Simulation summary

Co₂PdSi₂ (space group No. 127) was studied in PBEsol+DMFT, where its calculated VBM–CBM gap equals 0.00 eV.
Within SCAN0, LaAg₃Sb₂ (space group No. 164) is found to have a calculated direct band gap of 1.697 eV.
Within MACE-MPA-0 (machine-learned potential), ZrPd₂PtSi₄ (space group No. 6) is found to have a bulk elastic modulus of 122 GPa.
Within DFT (PBEsol), Nb3VAs4Te4 (space group C2) (at 4 GPa) is found to have a volume of 19.3 A^3/atom.